Computed values

formula; symmetry; case; functional; result; lab value
BaLi2GeS4; I-42m, No. 121; -; r²SCAN; "theoretical density 3.23 g/cm^3; energy above the convex hull of competing phases -23 meV per atom; E_coh 4.07 eV per atom"; density = 3.303 g/cm³ (tetragonal, calculated from X-ray cell)
ZnHf; R-3m, No. 166; (01-12) facet; r²SCAN; E_surf 1.92 J/m^2; -
PtNi2Si6; Immm, No. 71; (031) facet, spin polarisation off; LDA; electron work function 4.67 eV; -
Zn7GeF16; C2, No. 5; -; r²SCAN; formation energy from the elements -2.50 eV per atom; -